Compound, Symmetry, Method, Result
tetragonal LaZnAl3 intermetallic, "I4mm, tetragonal", r²SCAN, real part of the dielectric constant at a wavelength of 633 nm 0.24; imaginary part of the dielectric constant at a wavelength of 633 nm 27
orthorhombic barium manganese scandium sulfide Ba2MnScS5, "Cmc21, orthorhombic", r²SCAN+rVV10, E_f -1.96 eV atom⁻¹